DFT results

r2SCAN gives an O atom (bonded to 1 Ga and 2 Zn; 2.48 Å from the defect) at interstitial H (charge +1; as a hydroxyl; nearest metals Ga at 2.4 Å, In at 2.6 Å, In at 2.8 Å, Zn at 2.9 Å and Ga at 3.1 Å) in melt-quenched amorphous InGaZnO4 (quench rate 270 K/ps) (remark: such values missed their lab check; a learned potential made the glass) a quadrupole coupling C_Q of ¹⁷O of 4.64 MHz and a field-gradient asymmetry η of 0.84.